Simulation summary

MN15 predicts that SrPbBaBN₃ in I4/mmm, No. 139 has a photon energy at which the absorption coefficient reaches 10 μm⁻¹ of 3.494 eV, a 589 nm reflectivity of 19.27 %, a refractive index n (λ = 589 nm) of 2.564, a k at 589 nm of 0.000, a refractive index n (λ = 193 nm) of 1.441 and a k at 193 nm of 2.082.
TPSS predicts that CoRhAs2P2 in Pc has a photon energy at which the absorption coefficient reaches 10 μm⁻¹ of 0.977 eV, a 589 nm reflectivity of 49.85 %, a refractive index n (λ = 589 nm) of 5.201, a k at 589 nm of 1.741, a refractive index n (λ = 193 nm) of 1.482 and a k at 193 nm of 2.529.
optB86b-vdW gives BeHg₃S₄ in P4̄3m, No. 215 a photon energy at which the absorption coefficient reaches 10 μm⁻¹ of 1.975 eV, a 589 nm reflectivity of 33.65 %, a refractive index n (λ = 589 nm) of 3.620, a k at 589 nm of 0.691, a refractive index n (λ = 193 nm) of 2.071 and a k at 193 nm of 1.413.
r2SCAN meta-GGA gives CsTlCu₂Ti₂Se₆ in Pm, No. 6 a photon energy at which the absorption coefficient reaches 10 μm⁻¹ of 1.302 eV, a 589 nm reflectivity of 35.70 %, a refractive index n (λ = 589 nm) of 3.251, a k at 589 nm of 1.467, a refractive index n (λ = 193 nm) of 1.632 and a k at 193 nm of 1.533.
HSE06 hybrid DFT gives CuAgHgSiSe2Te2 in Aem2 a photon energy at which the absorption coefficient reaches 10 μm⁻¹ of 2.135 eV, a 589 nm reflectivity of 33.51 %, a refractive index n (λ = 589 nm) of 3.697, a k at 589 nm of 0.424, a refractive index n (λ = 193 nm) of 2.044 and a k at 193 nm of 1.798.
evGW@r2SCAN predicts that Li₅AgO₄ in C2/m, No. 12 has a photon energy at which the absorption coefficient reaches 10 μm⁻¹ of 5.181 eV, a 589 nm reflectivity of 9.226 %, a refractive index n (λ = 589 nm) of 1.873, a k at 589 nm of 0.000, a refractive index n (λ = 193 nm) of 1.785 and a k at 193 nm of 0.979.
SCAN0 gives Be2Cu4SnGeS8 in C2 a photon energy at which the absorption coefficient reaches 10 μm⁻¹ of 3.383 eV, a 589 nm reflectivity of 20.61 %, a refractive index n (λ = 589 nm) of 2.663, a k at 589 nm of 0.000, a refractive index n (λ = 193 nm) of 2.783 and a k at 193 nm of 1.013.
TASK predicts that Ca₂MgS₃ in Immm, No. 71 has a photon energy at which the absorption coefficient reaches 10 μm⁻¹ of 5.080 eV, a 589 nm reflectivity of 12.35 %, a refractive index n (λ = 589 nm) of 2.083, a k at 589 nm of 0.000, a refractive index n (λ = 193 nm) of 2.576 and a k at 193 nm of 0.870.
r2SCAN+D3(BJ) predicts that In₂Ga₂Te₃S₃ in Cm, No. 8 has a photon energy at which the absorption coefficient reaches 10 μm⁻¹ of 1.995 eV, a 589 nm reflectivity of 31.57 %, a refractive index n (λ = 589 nm) of 3.463, a k at 589 nm of 0.569 and a refractive index n (λ = 193 nm) of 1.785.
HSE06 hybrid DFT gives MgGeP₂ in Fdd2, No. 43 a photon energy at which the absorption coefficient reaches 10 μm⁻¹ of 3.070 eV, a 589 nm reflectivity of 25.60 %, a refractive index n (λ = 589 nm) of 3.048, a k at 589 nm of 0.000, a refractive index n (λ = 193 nm) of 2.140 and a k at 193 nm of 2.400.
r2SCAN meta-GGA gives AlGa7Ge4O20 in P2 a photon energy at which the absorption coefficient reaches 10 μm⁻¹ of 5.112 eV, a 589 nm reflectivity of 8.306 %, a refractive index n (λ = 589 nm) of 1.810, a k at 589 nm of 0.000, a refractive index n (λ = 193 nm) of 2.035 and a k at 193 nm of 0.396.
mBJ gives Ge2Mg2SeS2Te in Cm a photon energy at which the absorption coefficient reaches 10 μm⁻¹ of 1.959 eV, a 589 nm reflectivity of 43.42 %, a refractive index n (λ = 589 nm) of 4.691, a k at 589 nm of 0.881, a refractive index n (λ = 193 nm) of 1.726 and a k at 193 nm of 1.927.
mBJ predicts that MgBeGe2P4 in C2 has a photon energy at which the absorption coefficient reaches 10 μm⁻¹ of 2.822 eV, a 589 nm reflectivity of 27.68 %, a refractive index n (λ = 589 nm) of 3.220, a k at 589 nm of 0.007, a refractive index n (λ = 193 nm) of 2.032 and a k at 193 nm of 2.551.
AM05 gives Ir₂As₂TeSe in P2₁, No. 4 a photon energy at which the absorption coefficient reaches 10 μm⁻¹ of 1.807 eV, a 589 nm reflectivity of 50.85 %, a refractive index n (λ = 589 nm) of 5.704, a k at 589 nm of 1.217, a refractive index n (λ = 193 nm) of 1.627 and a k at 193 nm of 2.656.
HSE06 hybrid DFT gives InAg3Ga4S8 in P4/m a photon energy at which the absorption coefficient reaches 10 μm⁻¹ of 1.875 eV, a 589 nm reflectivity of 21.10 %, a refractive index n (λ = 589 nm) of 2.563, a k at 589 nm of 0.546, a refractive index n (λ = 193 nm) of 2.281 and a k at 193 nm of 1.938.
GGA-PBEsol predicts that In2GaN3 in P31m has a photon energy at which the absorption coefficient reaches 10 μm⁻¹ of 1.962 eV, a 589 nm reflectivity of 22.85 %, a refractive index n (λ = 589 nm) of 2.701, a k at 589 nm of 0.553 and a refractive index n (λ = 193 nm) of 2.167.
DD-r2SCANH predicts that In₂CrO₆ in I4̄2m, No. 121 has a photon energy at which the absorption coefficient reaches 10 μm⁻¹ of 4.112 eV, a 589 nm reflectivity of 14.74 %, a refractive index n (λ = 589 nm) of 2.247, a k at 589 nm of 0.000, a refractive index n (λ = 193 nm) of 2.189 and a k at 193 nm of 1.331.
MS-PBEl gives Be₄Si₄SbNAs₆ in P1, No. 1 a photon energy at which the absorption coefficient reaches 10 μm⁻¹ of 2.654 eV, a 589 nm reflectivity of 32.87 %, a refractive index n (λ = 589 nm) of 3.675, a k at 589 nm of 0.204, a refractive index n (λ = 193 nm) of 1.705 and a k at 193 nm of 2.740.
N12-SX gives ZnAlNO in Pca2₁, No. 29 a photon energy at which the absorption coefficient reaches 10 μm⁻¹ of 4.912 eV, a 589 nm reflectivity of 10.28 %, a refractive index n (λ = 589 nm) of 1.944, a k at 589 nm of 0.000, a refractive index n (λ = 193 nm) of 2.175 and a k at 193 nm of 0.336.
BEEF-vdW gives La2W3O12 in C2/c a photon energy at which the absorption coefficient reaches 10 μm⁻¹ of 4.112 eV, a 589 nm reflectivity of 14.42 %, a refractive index n (λ = 589 nm) of 2.224, a k at 589 nm of 0.000, a refractive index n (λ = 193 nm) of 1.962 and a k at 193 nm of 0.976.
HSE06 hybrid DFT predicts that MgZn3Cd2S4Se2 in P1 has a photon energy at which the absorption coefficient reaches 10 μm⁻¹ of 4.270 eV, a 589 nm reflectivity of 15.97 %, a refractive index n (λ = 589 nm) of 2.332, a k at 589 nm of 0.000, a refractive index n (λ = 193 nm) of 2.533 and a k at 193 nm of 1.502.
HSE06 hybrid DFT gives Rb₄RhO₄ in C2/m, No. 12 a photon energy at which the absorption coefficient reaches 10 μm⁻¹ of 2.757 eV, a 589 nm reflectivity of 12.24 %, a refractive index n (λ = 589 nm) of 2.076, a k at 589 nm of 0.000, a refractive index n (λ = 193 nm) of 2.021 and a k at 193 nm of 0.308.
LAK gives CsHg₂TlTe₄ in I222, No. 23 a photon energy at which the absorption coefficient reaches 10 μm⁻¹ of 1.659 eV, a 589 nm reflectivity of 30.27 %, a refractive index n (λ = 589 nm) of 3.111, a k at 589 nm of 0.972, a refractive index n (λ = 193 nm) of 1.320 and a k at 193 nm of 1.523.
HSE06 hybrid DFT gives YScGa6Al4N12 in C2 a photon energy at which the absorption coefficient reaches 10 μm⁻¹ of 4.703 eV, a 589 nm reflectivity of 15.11 %, a refractive index n (λ = 589 nm) of 2.272, a k at 589 nm of 0.000, a refractive index n (λ = 193 nm) of 3.086 and a k at 193 nm of 0.871.